Calculated properties

NiCu3Al4 (P4/mmm); PET-OMat-S (machine-learned potential); C44: 71.67 GPa; Poisson's ratio (Hill): 0.384